A v_S⁰ center (site 2 of 3) in NiMnP₂S₆ [C2] (30-atom cell) was studied in rev-vdW-DF2, where its max. displacement of host atoms equals 0.328 Å. A Hᵢ⁰ center in sodium disulfide [P31m] (36-atom cell) was studied in PBEsol, where its max. displacement of host atoms equals 0.633 Å. A Moᵢ⁰ center in ordered W₀.₅Mo₀.₅S₂ [P-6m2] (under -3% of biaxial strain in the (0001) plane, 24-atom cell) was studied in PBE+D3(BJ), where its max. displacement of host atoms equals 0.954 Å. A Cuᵢ⁰ center in germanium nitride [I-43d] (28-atom cell) was studied in PBEsol, where its max. displacement of host atoms equals 0.373 Å. Within PBEsol, a v_O⁰ center (next to 1 W) in ordered Mo₀.₅W₀.₅O₃ [P4mm] (32-atom cell) is found to have a max. displacement of host atoms of 0.404 Å. Within PBEsol, a neutral O interstitial in δ-MoN [P63mc] (32-atom cell) is found to have a max. displacement of host atoms of 0.409 Å. Within PBEsol, a Liᵢ⁰ center in Al₄ScYN₆ [Cm] (36-atom cell) is found to have a max. displacement of host atoms of 0.188 Å. Within PBEsol, a neutral P vacancy (next to 2 B) in B3AlP4 [P-4m2] (32-atom cell) is found to have a max. displacement of host atoms of 0.394 Å.